First-principles data

[mBJ] Pb₂BiNbO₆ (Pmm2), under an applied pressure of 6 GPa: electron band mass = 1.49 m_0
[rev-vdW-DF2] ScGe₂SbTe₅ (P3m1), biaxial ε_∥ = -2.4%, (0001) plane: lattice constant a = 4.113 Å, cell length c = 17.39 Å, crystal density = 6.192 g/cm3, average nearest-neighbor distance ⟨d_NN⟩ = 2.907 Å, shortest Ge–neighbor distance in the first coordination shell = 2.878 Å, longest Ge–X distance (X = first-shell neighbor) = 3.066 Å
[PBEsol] ordered Sc₀.₆₂₅Al₀.₃₇₅N (R3̄m), under an applied pressure of 8 GPa (remark: doubtful: the gap is so narrow that the bands may be inverted): directional harmonic mean hole mass ⟨1/m_h*⟩⁻¹ = 0.437 m_0
[SevenNet-0+D3(BJ) (machine-learned potential)] ordered Bi₂SbTe₂.₅Se₀.₅ (P3m1): formation enthalpy = -0.2 eV atom⁻¹